Simulation summary

When a neutral Ti vacancy in Ti2CO (R-3m) (28-atom cell) is calculated with DFT (PBEsol), the density of states within about 0.4 eV of the Fermi level is 0.335 states/eV per atom.
We ran r2SCAN meta-GGA on As(In)^{0} in Mo6InAs (No. 200) (32-atom cell) and found that its density of states within about 0.4 eV of the Fermi level is 0.533 states/eV per atom.
We ran r2SCAN meta-GGA on Nb(Ta) in TiTaAl2 (No. 47) (1 in 8) and found that its density of states within about 0.4 eV of the Fermi level is 0.579 states/eV per atom.
When Li(i)^{0} in NbSi3C4 (No. 156) (32-atom cell) is calculated with r2SCAN meta-GGA, the density of states within about 0.4 eV of the Fermi level is 0.279 states/eV per atom.
When Ga substituting for Sn in AuCuSnBi (P3m1) (1 in 9) is calculated with PBE+D3, the density of states within about 0.4 eV of the Fermi level is 0.374 states/eV per atom.
When Mo substituting for W in hexagonal WC (P-6m2) (5.56% Mo) is calculated with DFT (PBE), the density of states within about 0.4 eV of the Fermi level is 0.159 states/eV per atom.
We ran rSCAN on Al(Ge) (next to 2 Si and 2 Sn) in Sn5Ge3Si2 (No. 8) (16.7% Al) and found that its density of states within about 0.4 eV of the Fermi level is 0.150 states/eV per atom.
We ran DFT (PBEsol) on Sc2CN (P4/mmm) and found that its density of states within about 0.4 eV of the Fermi level is 0.427 states/eV per atom, its highest zone-centre vibration of the computed cell is 517.4 cm⁻¹ and its energy of mixing from ScN and ScC in the Fm-3m structure is 33.6 meV/atom.
When CoPdNi (No. 156) is calculated with DFT-LDA, the density of states within about 0.4 eV of the Fermi level is 1.199 states/eV per atom, the spin polarisation near the Fermi level is -65.42 % and the largest spin moment on one atom is 1.850 μB.
When As(Ge) in WMoGeSi3 (No. 8) (25% As) is calculated with optB88-vdW, the density of states within about 0.4 eV of the Fermi level is 0.184 states/eV per atom.
We ran DFT (PBE) on cubic titanium trialuminide and found that its density of states within about 0.4 eV of the Fermi level is 0.546 states/eV per atom, its Drude plasma energy (mean over directions) is 5.894 eV and its resistivity times mean free path, ρλ (mean over directions) is 9.311 10⁻¹⁶ Ω m².
When V(S)^{0} (site 1 of 4) in NbW2SnS8 (No. 187) (36-atom cell) is calculated with LAK, the density of states within about 0.4 eV of the Fermi level is 0.261 states/eV per atom.
We ran DFT-LDA on Si2CGe (R3m) and found that its density of states within about 0.4 eV of the Fermi level is 0.216 states/eV per atom.
When P(N) in Ti2CN (No. 166) (25% P) is calculated with DFT (PBEsol), the density of states within about 0.4 eV of the Fermi level is 0.342 states/eV per atom.
We ran DFT (PBEsol) on Co3PtSi4 (R3) (remark: doubtful: the average over energy may be far from the value at the Fermi level itself, and can even change the other way) and found that its density of states within about 0.4 eV of the Fermi level is 0.353 states/eV per atom.
When Sn3Si5 (No. 160) is calculated with DFT (PBE), the density of states within about 0.4 eV of the Fermi level is 0.055 states/eV per atom.